First-principles data

CH3C(CH2)CH3 on Al-terminated gamma-TiAl(110) by rev-vdW-DF2 (remark: this method missed its lab check on binding energies) -> harmonic-oscillator adsorption free energy at 10 Pa, 200 °C 0.64 eV, harmonic-oscillator adsorption free energy at 10 Pa, 300 °C 0.87 eV, harmonic-oscillator adsorption free energy at 10 Pa, 400 °C 1.10 eV